First-principles data

With r²SCAN, we obtain for CaIrMnSi2 in I-4m2, tetragonal a magnetic moment per atom of 0.54 μ_B/atom. Calculations on B19 TiAu in Pmma (+0.5% biaxial strain in the (001) plane) with r2SCAN+rVV10 yield a magnetic moment per atom of 0.56 μ_B/atom. With LDA, we obtain for MnRuNiAl in F-43m, cubic a magnetic moment per atom of 0.94 μ_B/atom. With PBEsol+SOC, we obtain for Fe3GaAl2 in P4/mmm (-2.4% biaxial strain in the (001) plane) a magnetic moment per atom of 0.34 μ_B/atom. Calculations on L12 CrPd3 in Pm-3m, cubic ([110]–[001] shear strain: +4.5%) with HSE (remark: not the ground state) yield a magnetic moment per atom of 0.86 μ_B/atom. Calculations on Sc3RuLi2 in P4/mmm with GGA-PBEsol (remark: doubtful) yield a magnetic moment per atom of 0.02 μ_B/atom. With LDA+U, we obtain for AgNi2AlO4 in I-42m, tetragonal a magnetic moment per atom of 0.50 μ_B/atom. With r²SCAN, we obtain for Ni3Ag3O4 in R-3m a magnetic moment per atom of 0.49 μ_B/atom. With r²SCAN, we obtain for Gd2B in R-3m, rhombohedral a magnetic moment per atom of 5.36 μ_B/atom. Calculations on NbVFe in Imma, orthorhombic (under biaxial strain of +2.4% in the (010) plane) with PBEsol+SOC yield a magnetic moment per atom of 0.29 μ_B/atom. Calculations on CaAuMnSi2 in I-4m2, tetragonal with N12 yield a magnetic moment per atom of 0.52 μ_B/atom. With r2SCAN+rVV10, we obtain for FeAs2O in Pmc21, orthorhombic ([100] axis strained uniaxially by -3.6%) a magnetic moment per atom of 0.00 μ_B/atom. Calculations on Co3Ni in Pm-3m, cubic (under an applied pressure of 1.5 GPa) with HSE yield a magnetic moment per atom of 1.55 μ_B/atom. Calculations on Hf3VP4 in P3m1, trigonal with r²SCAN yield a magnetic moment per atom of 0.21 μ_B/atom. With LDA, we obtain for FeCoNi2 in P4/mmm (-1% biaxial strain in the (001) plane) a magnetic moment per atom of 1.28 μ_B/atom. Calculations on ZrCoNiSi2 in I-4m2, tetragonal ([001] axis strained uniaxially by +1%) with OFR2 yield a magnetic moment per atom of 0.18 μ_B/atom. With LDA, we obtain for Sr2NiO3 in Immm, orthorhombic a magnetic moment per atom of 0.03 μ_B/atom. With HSEsol, we obtain for manganese aluminum boride MAB phase in Cmmm, orthorhombic (under biaxial strain of +3% in the (001) plane) (remark: doubtful: the run may have ended in a false, metastable or unconverged electronic or spin state) a magnetic moment per atom of 0.31 μ_B/atom. With r2SCAN+rVV10, we obtain for Ni5Ag in Cmmm, orthorhombic (same cell size and shape as Ni5In) a magnetic moment per atom of 0.58 μ_B/atom. With GGA-PBEsol, we obtain for Ti2PdFeZn2In2 in P-4m2, tetragonal a magnetic moment per atom of 0.11 μ_B/atom. Calculations on Re2FeSn3 in Cmmm, orthorhombic (same cell size and shape as Mn2FeSn3) with HSE12s yield a magnetic moment per atom of 0.72 μ_B/atom. Calculations on CsMnSe2 in I-4m2, tetragonal with BEEF-vdW yield a magnetic moment per atom of 1.00 μ_B/atom. Calculations on Co2AgGa2 in P-3m1, trigonal with LDA yield a magnetic moment per atom of 0.00 μ_B/atom. Calculations on Ni3In in Pm-3m with PBEsol+SOC yield a magnetic moment per atom of 0.17 μ_B/atom.